1. bare Ag(111), ordered monolayer of the alkyne C12H5F17 (R-C≡CH → RCC* + ½ H2, R = 1H,1H,2H,2H-perfluorodecyl), 3.47 molecules per nm², 1 per cell: rev-vdW-DF2 (remark: this kind of calculation missed its lab check) monolayer thickness d between the uppermost atoms of the uncoated substrate and of the molecules, neglecting H 13.8 Å
2. otherwise pristine GaAs(001)-(2×4)β2, reaction C2H5* + H* → C2H6(g) (recombinative desorption) at a threefold atom at the trench's edge and the dimer atom that it bears (Ga-C2H5 and As-H), cell cross-section 2.55 nm² parallel to the surface: transition-state theory on HSE06-D3(BJ)//r²SCAN+rVV10 (remark: r2SCAN+rVV10 missed its lab check on barriers; a higher saddle may lie on the way; the surface rearranged as it relaxed) log k (base 10, s⁻¹), 400 °C 0.2, log k (base 10, s⁻¹), 550 °C 2.5, log k (base 10, s⁻¹), 700 °C 4.2
3. (0001) surface of 4H-SiC with every top-layer Si atom terminated by a single OH, F atom (in F5W; bonded to W; accepting an H bond from O; one of 4 alike) of the adsorbed product of the step O-H* + WF6 → O-WF5* + HF, adsorbed at an areal density of 1.02/nm²: r²SCAN on r²SCAN+rVV10 geometries (remark: an idealized termination; the product may have lower forms) ground-state Bader charge of F -0.63 e, initial-state F 1s CLS range over like atoms (max − min) 0.24 eV
4. SiO2-on-Si3N4 structure (model no. 2), N atom (bonded to 3 Si at 1.73 to 1.77 Å; 3.2 Å from the defect's centre; 5.2 Å into the amorphous Si3N4 from the other interface) at a Si dangling bond (backed by three N) (charge -1; 5.4 Å into the amorphous Si3N4 from the interface) in a stack: r²SCAN ΔSCF on HSE06 geometries (remark: atoms' shifts narrowly missed their lab check; one small model of the interface; the defect has rebonded away from its first site) N 1s BE shift vs. the same atom without the defect -0.22 eV
5. rearranged form of amorphous SiO2 with free OH, then modified (added HF: 0.7 per nm²), recoil ejection of F from the surface, kick along the outward normal to the F atom, which has 1 F-Si bond to the surface and is outermost, 1.45 nm² cell at 0 K: r²SCAN molecular dynamics (remark: not checked against measurements; a learned potential made the glass; from the kinematics of one elastic head-on hit from behind, so not a sputtering threshold) E_min for He ions to deliver the threshold recoil 14.4 eV, E_min for Ne ions to deliver the threshold recoil 8.29 eV, E_min for Ar ions to deliver the threshold recoil 9.48 eV, E_min for Kr ions to deliver the threshold recoil 13.7 eV, E_min for Xe ions to deliver the threshold recoil 18.7 eV, knock-on threshold (incident electron energy) 67.3 keV
6. amorphous InGaZnO_x (In/Ga/Zn molar ratio 1/1/2), Zn atom (neighbours O at 1.87, 1.87 and 1.92 Å; nearest metal Zn at 2.83 Å; 2.45 Å from the defect) at an O vacancy (charge +2; the missing O was bonded to 2 In, 1 Ga and 1 Zn; nearest metals In at 2.3 Å, Zn at 2.5 Å, Ga at 2.8 Å, In at 2.8 Å and Ga at 3.0 Å): LAK on r²SCAN geometries (remark: such values missed their lab check; a learned potential made the glass) electric quadrupole interaction constant C_Q(⁶⁷Zn) 60.2 MHz, asymmetry ηQ of the quadrupole coupling tensor 0.09
7. tetragonal (P42/nmc) HfO2 with La on 6.25% of the cation sites and P on 6.25% of the cation sites, stress-free, one quasi-random Hf28La2P2O64 cell: r²SCAN+rVV10 (remark: the tetragonal cell is distorted, and is tetragonal only on average) effective coordination of La atoms 7.7, average bond length lav of La 2.423 Å, effective coordination of Hf atoms 6.3, average bond length lav of Hf 2.123 Å, effective coordination of P atoms 4.0, average bond length lav of P 1.558 Å
8. the gas-phase dissociative electron attachment e⁻ + MgCp(iPr) → MgCp⁻ + iPr: PBE0-D3(BJ)//ωB97X-D3(BJ) (remark: not checked against measurements) thermochemical threshold Eth(0 K) 1.12 eV
9. InAs (space group F-43m) doped with Ca to 1.1×10²¹ cm⁻³ (6.25% substitution of In), ordered doping with neutral centers, lattice parameters constrained to undoped r2SCAN+rVV10 values, excluding spin-orbit coupling: TASK on r²SCAN geometries (remark: not checked against measurements) free holes per dopant 1
10. product complex of Ta(N(CH3)2)5 + HCOOH → Ta(N(CH3)2)4(HCOO) + HN(CH3)2 (gas-phase protolysis), multiplicity: singlet: ωB97M-V//ωB97X-D3(BJ) (remark: not checked against measurements) enthalpy change from the free reactants at 298 K -144.6 kJ/mol
11. fluorinated wurtzite ZnO(10-10) with 11.9 F/nm², ligand transfer F* + SiH4 → H* + SiH3F, which hands H to a top Zn atom (originally bonded to 4 F and 1 O), simulation cell with a 1.34 nm² cross-section parallel to the surface: transition-state theory on RPBE//r²SCAN+rVV10 (remark: r2SCAN+rVV10 missed its lab check on barriers; the surface is metastable, as it has a lower form) log10 of the rate per vacant site in s⁻¹ for barrier crossing from the gas phase, 1 Torr and 150 °C -11.7, log10 of the rate per vacant site in s⁻¹ for barrier crossing from the gas phase, 1 Torr and 250 °C -9.0, log10 of the rate per vacant site in s⁻¹ for barrier crossing from the gas phase, 1 Torr and 350 °C -7.1
12. cleavage of the Si–Ge bond by aqueous OH⁻ in the SiH(GeH3)F-GeH3 cluster model of SiGe, 3 extra explicit H2O, [etchant] = 1 M, associative pathway: LC-ωPBE-D3(BJ)/SMD//B3LYP-D4 (remark: this method missed its lab check; the change with temperature is unreliable; ωB97M-V's barriers for Ge and SiGe are far above those from measured etch rates) per-bond log10 TST rate (rate in s⁻¹) for 1 M etchant at T = 80 °C 6.1
13. monoclinic hafnium(IV) oxide, O-site C adjacent to Hf-site Ca, charge -1, spin 1/2, on the O site with 3 Hf at a mean 2.08 Å, about C1 symmetry, nucleus: Ca with 6 O at 2.20 to 2.41 Å, part of the defect, 2.93 Å from the atom with the most spin: PBEsol on HSE06 geometries (remark: the isotropic part lacks core polarization) isotropic hyperfine coupling constant a_iso of ⁴³Ca 0.54 MHz, anisotropic ⁴³Ca hyperfine constant b (A∥ = a + 2b) -0.07 MHz
14. sphalerite-type Al0.67Sc0.33N with P on 2.08% of the anion positions, zero pressure, one Al32Sc16PN47 SQS: DFT-PBEsol (remark: not checked against measurements) energy relative to the wurtzite-type (B4) structure 100.2 meV per formula unit
15. S migration along the Σ9 (114)[1-10] symmetrical tilt grain boundary in fcc Ir: RPBE (remark: the same calculation in r2SCAN missed its lab check) Em of the substitutional S–Ir vacancy pair along [1-10] 1.35 eV, Em of the substitutional S–Ir vacancy pair along [22-1] 2.49 eV, S interstitial(cy) migration barrier along [1-10] 0.80 eV, S interstitial(cy) migration barrier along [22-1] 3.16 eV
16. the gas-phase ligand exchange IrHF5 + AlH3 → IrH2F4 + AlH2F: ωB97X-D3(BJ) (remark: a species has a lower, rearranged form) Ir-H bond length in the first product (bond formed by the reaction) 1.54 Å, Ir–H Mayer bond order in the first product (new bond) 0.81, Hirshfeld charge q(Ir) in the first product 0.66 e
17. beta-Si3N4 (space group P63/m), vacancy of N next to interstitial H, on the N site with 3 Si neighbours at a mean 1.74 Å, net spin 0 μB at charge -2 and 1 μB at charge -3: DFT-r2SCAN generalised configuration coordinate offset ΔQ between the -2 and -3 charge states 1.84 amu^½ Å, ΔR_max between charge states -2 and -3 0.17 Å
18. amorphous GaZnO_x (Ga/Zn = 5/1), O atom (neighbours Ga at 1.82 Å (which has 4 O), Ga at 1.91 Å (5 O), Ga at 1.95 Å (5 O); 3.56 Å from the defect) at an O vacancy holding one H (charge -1; as H on metal; the missing O was bonded to 3 Ga; nearest metals Ga at 1.8 Å, Ga at 1.8 Å, Ga at 2.5 Å, Ga at 3.4 Å and Ga at 3.7 Å): r²SCAN ΔSCF (remark: not checked against measurements; a learned potential made the glass; metals trap two of the electrons; without the cell's charged background, about 0.2 eV higher per unit of positive charge) EB(O 1s) − ⟨EB(O 1s, defect-free film)⟩ -0.29 eV
19. gaseous Fe(acac)3, name: tris(acetylacetonato)iron: binary-encounter-Bethe (BEB) theory on Hartree-Fock orbitals with an ωB97M-V threshold (remark: not checked against measurements; its ionization threshold is unsure) total ionization cross section at an incident electron energy of 10 eV 1.15 Å², total ionization cross section at an incident electron energy of 12 eV 2.43 Å², total ionization cross section at an incident electron energy of 15 eV 5.23 Å², total ionization cross section at an incident electron energy of 20 eV 13.6 Å², total ionization cross section at an incident electron energy of 30 eV 27.6 Å², total ionization cross section at an incident electron energy of 50 eV 40.6 Å²
20. reaction AlH3(N(CH3)3)* → AlH2(N(CH3)3)* + H* on Ru(0001) precovered with 3.1 Me-amd per nm², 1.59 nm² cell, Me-amd: N,N'-dimethylacetamidinate: harmonic transition-state theory on RPBE//rev-vdW-DF2 (remark: may be too fast, as any rise to the separated fragments isn't counted) log10 of the reactive sticking coefficient at 300 °C, neglecting site blocking by the layer -9.9
21. iridium(IV) oxide (space group P42/mnm), Ir-site Mn, chemical potentials bounded by the elemental phases or spontaneous vacancy formation, competing compounds not considered: RPBE on r²SCAN geometries (remark: not checked against measurements) defect formation energy of dissolved Mn, Ir-rich chemical potentials, bulk Mn reference -2.58 eV, defect formation energy of dissolved Mn, O-rich chemical potentials, bulk Mn reference -4.41 eV
22. (001) surface of SnF4, reaction Sn* + F* + Hacnac(g) → Sn(acnac)* + HF(g) (acnac = 4-iminopent-2-en-2-olate) at a top Sn atom (originally bonded to 6 F), simulation cell with a 1.65 nm² cross-section parallel to the surface: HSE06-D3(BJ)//r²SCAN+rVV10 (remark: not checked against measurements) ligand uptake energy (negative = exothermic) -0.76 eV
23. magnesium monoxide, Mg-site Al adjacent to Mg-site B, ground-state configuration in each charge state: DD-r²SCAN (remark: not checked against measurements) lowest of the three principal elastic dipole components, charge +2, Fermi level pinned to the VBM (positive = lattice dilation) -4.4 eV, intermediate principal value of the elastic dipole tensor (positive = expansive) for charge state +2, Fermi level at the VBM -1.7 eV, P_max(q = +2, EF = E_VBM), largest eigenvalue of the elastic dipole tensor (positive = expansion) 4.3 eV
24. Ni(acac)2 + NH2 → Ni(CH3C(O)CHC(CH2)O)(acac) + NH3 in the gas phase, acac: acetylacetonate: ωB97X-D3(BJ) (remark: a ground state's spin is unsure) entropy of activation at 298 K and 1 bar, quartet pathway, referenced to the separated reactants -153.6 J/(mol K), ΔZPE‡, quartet, vs. separated reactants -0.4 kJ/mol
25. gaseous In(OAc)2, name: bis(acetato)indium: binary-encounter-Bethe (BEB) theory on G0W0 levels//ωB97X-D3(BJ) (remark: not checked against measurements) rate coefficient for ionization by electron impact (Maxwell–Boltzmann distribution, k_BT_e = 2 eV) 3.8e-16 m³/s, rate coefficient for ionization by electron impact (Maxwell–Boltzmann distribution, k_BT_e = 3 eV) 3.1e-15 m³/s, rate coefficient for ionization by electron impact (Maxwell–Boltzmann distribution, k_BT_e = 5 eV) 2.1e-14 m³/s, rate coefficient for ionization by electron impact (Maxwell–Boltzmann distribution, k_BT_e = 10 eV) 1.2e-13 m³/s
26. gallium monophosphide (space group F-43m), Zn_i at the 30° P-core Shockley partial, Burgers vector 1/6⟨112⟩, line along ⟨110⟩, glide plane (111), core structure: glide set, with its core atoms paired along the line, one defect per 15.4 Å of line: HSE06 on r²SCAN geometries (remark: the same calculation in r2SCAN missed its lab check in Si) binding energy to the dislocation (positive = attractive) at a Fermi level 0.36 eV above the VBM 1.00 eV, binding energy to the dislocation (positive = attractive) at a Fermi level 1.34 eV above the VBM 2.80 eV
27. alpha-Al2O3 (space group R-3c), Ga on Al's site next to Y on Al's site, charge +1, spin 1/2, about C1 symmetry, nucleus: Al with 6 O at 1.84 to 1.98 Å, 1.87 Å from the atom with the most spin: DD-PBE0 on HSE06 geometries (remark: the isotropic part lacks core polarization) a_iso(²⁷Al) -21.4 MHz, ²⁷Al dipolar hyperfine coupling b (A∥ = a_iso + 2b) 0.99 MHz
28. amorphous GaZnO_x (Ga/Zn = 1/2), O atom (bonded to 4 Zn; 3.35 Å from the defect) at an O vacancy holding one H (charge +1; as H on metal; the missing O was bonded to 3 Ga; nearest metals Ga at 1.8 Å, Ga at 1.9 Å, Ga at 2.5 Å, Zn at 3.4 Å and Zn at 3.6 Å): DFT-r2SCAN (remark: such values missed their lab check; a learned potential made the glass; includes a lasting rearrangement of the glass; the sign means little, as η is near 1) oxygen-17 quadrupolar coupling C_Q -1.90 MHz, asymmetry ηQ of the quadrupole coupling tensor 0.95
29. Mo3Al (space group Pm-3n), C migration by the interstitial mechanism, under 1 bar each of CH4 and H2, as if the solution stayed dilute and no compound formed: PBEsol + harmonic transition-state theory on rescaled r²SCAN geometries and vibrations (remark: not checked against measurements) log10 permeability in atoms/(m·s) at 100 °C -27.0, log10 permeability in atoms/(m·s) at 400 °C -2.6, log10 permeability in atoms/(m·s) at 800 °C 9.0
30. a-In-Hf-O (In:Hf = 5:1) containing an H_i defect, averaged over sites, Fermi level at EC, chemical potential from ½H2: DD-PBE0 (remark: a learned potential made the glass; not checked against measurements; some of its traps are shallow in r2SCAN, and may ionise in a larger cell) formation energy at charge -1 0.36 eV
31. α-AlF3(01-12) at its sixfold site, reaction AlBr3* → Al vacancy + AlBr3(g) at a top Al atom (originally bonded to 6 F), 1.92 nm² cell: HSE06-D3(BJ)//r²SCAN+rVV10 (remark: not checked against measurements; a state may be metastable) etch product desorption energy 3.16 eV
32. h-boron nitride (space group P63/mmc), B-site Si adjacent to a vacant B site, at the measured lattice, charge -2, atom: Si with 4 N at 1.64 to 1.92 Å, part of the defect: r²SCAN ΔSCF (remark: such values missed their lab check; the frozen core may make Si's shifts 10 to 20% too large) Si 2p binding energy minus that of silicon substituting for boron in charge state +1 -2.70 eV, initial-state contribution to the Si 2p core-level shift relative to substitutional Si on the B site in charge state +1 -2.65 eV, final-state screening term in ΔEB(Si 2p) relative to Si_B(q = +1) -0.05 eV